We ran r²SCAN on Sr2NiCuAl4 in Amm2 and found that its reflectance at 450 nm is 46 %, its reflectance at 550 nm is 43 %, its reflectance at 633 nm is 43 % and its reflectance at 650 nm is 44 %.
We ran r²SCAN on tetragonal Sr2AgZn3Si4 in P-4m2, No. 115 and found that its unscreened Drude ħω_p is 4.52 eV, its lowest unscreened intraband plasma energy over electric-field directions is 2.24 eV, its lowest volume plasmon energy Ep is 13.76 eV, its solar absorptivity of the opaque material is 45 %, its daylight transmittance of a 10 nm film is 27 % and its hyperbolic bandwidth is 0.00 eV.
We ran r²SCAN on monoclinic Y4GaTeS2 in P2/m, No. 10 and found that its density of states at the Fermi level is 0.41 per eV per atom.
When triclinic CuHg2NiF8 in P-1, No. 2 is calculated with r²SCAN+U, the volume is 13 Å3/atom.
We ran r²SCAN on LaNiAs2 in Cmcm and found that its formation enthalpy is -1.0 eV atom⁻¹.
We ran r²SCAN on cubic NaBaIrH6 in F-43m, No. 216 and found that its K/μ is 2.35, its speed of sound (longitudinal) is 3.37 km s⁻¹, its shear wave velocity is 1.75 km s⁻¹, its mean sound velocity vm is 1.96 km s⁻¹, its Debye temperature θD is 248 K and its minimum lattice contribution to the thermal conductivity is 0.69 W m⁻¹ K⁻¹.
When orthorhombic Ti2TaMo in Immm, No. 71 is calculated with r²SCAN, the theoretical energy gap is 0.0 eV.
We ran r²SCAN on hexagonal LaRh2Ga9 in P6/mmm, No. 191 and found that its theoretical energy gap is 0.0 eV.
We ran r²SCAN on La2Rh4PdAs3 in P-4m2 and found that its volume is 19 Å3/atom.
We ran r²SCAN+rVV10 on monoclinic V7Te12 in C2/m, No. 12 and found that its density of states at the Fermi level is 0.25 per eV per atom.
We ran r²SCAN on monoclinic SrZnUO5 in C2/c, No. 15 and found that its average atomic basin volume of strontium from Bader analysis is 18.2 Å³, its average atomic basin volume of zinc from Bader analysis is 11.4 Å³, its average atomic basin volume of uranium from Bader analysis is 14.2 Å³ and its average atomic basin volume of oxygen from Bader analysis is 16.0 Å³.
We ran r²SCAN on trigonal Y2PdGa6 in P-3m1, No. 164 and found that its first-neighbor distance r(Pd–Ga) is 2.57 Å and its first-neighbor distance r(Y–Ga) is 3.08 Å.
We ran r²SCAN on rhombohedral trinickel disulphide and found that its density of states at the Fermi level is 0.40 per eV per atom.
When TlMg(SO4)2 in R-3 is calculated with r²SCAN, the electric field gradient Vzz at Tl is 7.85 ×10²¹ V/m², the Tl quadrupolar asymmetry parameter ηQ is 0.99, the electric field gradient Vzz at Mg is -0.40 ×10²¹ V/m², the Mg quadrupolar asymmetry parameter ηQ is 0.85, the Mg quadrupolar coupling magnitude is 1.95 MHz and the highest pure quadrupole resonance frequency of magnesium is 0.527 MHz.
When Cu2Ag5Au4 in P2/m is calculated with r²SCAN, the density of states at the Fermi level with spin-orbit coupling is 0.26 per eV per atom.
When In10GaSn4 in I4/m is calculated with r²SCAN, the ε2 at 0.5 eV excluding the intraband (Drude) term is 122, the ε2 at 0.75 eV excluding the intraband (Drude) term is 103, the ε2 at 1 eV excluding the intraband (Drude) term is 73, the ε2 at 1.25 eV excluding the intraband (Drude) term is 49, the ε2 at 1.5 eV excluding the intraband (Drude) term is 32 and the ε2 at 2 eV excluding the intraband (Drude) term is 19.